Calculated properties

[r2SCAN+D3(BJ)] Nb5Se2 in I4/mmm, on the lattice of Nb5Te2: mean NN distance = 2.762 Å, Se-site bond length averaged over the 9 nearest neighbours = 3.042 Å
[PBEsol] CoCuMo in P2₁/m, monoclinic, same cell size and shape as MoIrCo: mean NN distance = 2.496 Å, Cu-site bond length averaged over the 12 nearest neighbours = 2.645 Å
[HSE06] Cs4IrS4 in C2/m, +3% uniaxial strain along [100], other dimensions held (remark: not the ground state): mean NN distance = 2.835 Å, shortest Cs nearest-neighbour distance = 3.485 Å, longest Cs bond length in the first coordination shell = 4.106 Å
[r²SCAN] GePdPtSi in Pm, monoclinic, +2% uniaxial deformation along [001], cell otherwise fixed: mean NN distance = 2.468 Å, shortest Pt nearest-neighbour distance = 2.405 Å, longest Pt bond length in the first coordination shell = 3.077 Å